In2AuLa3Mg3 (#189) by DFT (PBEsol) => formation energy -0.50 eV per atom
Ti3InS6 (R-3), Sc substituting for In, 1 in 4 by r2SCAN+rVV10 (remark: doubtful) => density of states within about 0.4 eV of the Fermi level 0.570 states/eV per atom
Ga2Pd4LaCa, film, in (11-20) orientation,, about 9 Å thick, with Sr for the outermost Ca by r2SCAN meta-GGA => work function 3.27 eV
FeCd4OSe4 (100) surface (#82), 18.1 Å film by r2SCAN meta-GGA (remark: doubtful) => density of states within about 0.2 eV of the Fermi level 0.124 states/eV per atom